First-principles data

[N12] Be2Si2P3As [C2]: incompressibility = 105 GPa